Simulation summary

r2SCAN+rVV10 run on CH3I adsorbed on α-cristobalite SiO2(101) with 4.9 single silanols per nm², coverage 0.61 per nm², intact finished: shortest hydrogen bond (O-H···I, from the surface's H to the acceptor) = 2.73 Å, largest change in I-C bond length on adsorption = 0.006 Å, largest change in C-H bond length on adsorption = 0.002 Å